Compound & Space group & System & Method & Remark & Result \\
\hline
Au₃Al & I4/mmm, no. 139 & - & GGA-PBEsol & doubtful: two programs disagree under PBEsol & reflectivity at 589 nm 66.74 %; extinction coefficient at 589 nm 3.929; refractive index at 193 nm 1.732 \\
InSc₂CSn & P4/mmm, no. 123 & on the lattice of AgSc2CSn & GGA-PBEsol & - & reflectivity at 589 nm 51.45 %; refractive index at 589 nm 3.209; extinction coefficient at 589 nm 2.953; refractive index at 193 nm 1.106; extinction coefficient at 193 nm 1.922 \\